When La2Cd3Sn3O12 (space group P1) is calculated with r²SCAN, the formation enthalpy is -2.14 eV/atom.